DFT results

rev-vdW-DF2//r2SCAN+rVV10 predicts that the reaction HF(g) → HF(surface, split or whole) on rearranged form of fluorinated wurtzite ZnO(10-10), with F, after adsorbing 6.0 HF per nm² (1.34 nm² cell) (remark: not checked against measurements; a rebuilt layer, which a real surface needn't reach) has an avg. reaction energy, zero to current coverage of -1.12 eV and an incremental reaction energy, averaged from 4.5 per nm² up to this coverage of -1.62 eV.
rev-vdW-DF2//r2SCAN+rVV10 gives the reaction 1/2 S2(g) → S(surface) on Cu(111) surface carrying 9.1 adsorbed sulfur atoms per nm², with no termination before adsorption (simulation cell with a 0.66 nm² cross-section parallel to the surface) (remark: r2SCAN+rVV10 missed its lab check; a rebuilt layer, which a real surface needn't reach) an avg. reaction energy, zero to current coverage of -1.65 eV and an incremental reaction energy, averaged from 6.1 per nm² up to this coverage of -1.12 eV.